WMoAg4O8 (F-43m) was studied in DFT-r2SCAN (remark: doubtful: the cell and its end members may not have kept one structure), where its energy of mixing from Ag2MoO4 and Ag2WO4 in the Fd-3m structure equals -0.212 meV/atom.